Nd<sub>2</sub>O<sub>9</sub>Zr<sub>3</sub> (space group P-1, #2) | DFT-r2SCAN | calculated density 6.38 g/cc | E<sub>hull</sub> (compound itself excluded from the hull) 8 meV atom⁻¹
NaGa2As2 (space group R-3m) | DFT-r2SCAN | shear modulus G 27 GPa | Young's modulus 69 GPa
Be<sub>5</sub>STe<sub>4</sub> (space group I-4, #82) | an optimally tuned hybrid (PBE-based) | optimally tuned α<sub>SR</sub> 35.1 % | Wannier spread Ω of the orbital used for tuning 2.92 Å²
FeNi<sub>2</sub>O<sub>4</sub> (space group Fd-3m, #227) | DFT-r2SCAN | formation energy -1.36 eV atom⁻¹
MgHfN2 (space group R-3m), temperature: 300, carriers: holes, doping: 19 | DFT-r2SCAN | ε<sub>∞</sub> (AMSET input) 7.2
In<sub>2</sub>KSb<sub>2</sub>(01-12) slab (space group R-3m, #166) | r2SCAN+rVV10 | surface formation energy 0.26 J m⁻²
Br<sub>3</sub>Cd<sub>2</sub>Cl<sub>3</sub>K<sub>2</sub>Te<sub>4</sub>W<sub>2</sub> (space group R3, #146) | r2SCAN+rVV10 | formation energy -1.00 eV atom⁻¹
O<sub>6</sub>PbSn<sub>2</sub> (space group Pbcn, #60) | DFT-HSE06 | theoretical VBM–CBM gap 1.85 eV